We ran r2SCAN+rVV10//rev-vdW-DF2 on Rh(acac)3(ads) → Rh(CH<sub>3</sub>C(O)CHC(CH<sub>2</sub>)O)(acac)2(ads) + H(ads) on O-precovered Rh(211) (5.6 O/nm²) (1.78 nm² cell, acac: acetylacetonate) (remark: the same calculation in rev-vdW-DF2 missed its lab check on clean surfaces' barriers; the slab's lower magnetic state isn't used) and found that its energy barrier for the surface reaction from the adsorbed initial state is 0.46 eV and its ΔE<sub>TS</sub> relative to the clean surface (gas-phase reference for both) is 1.78 eV.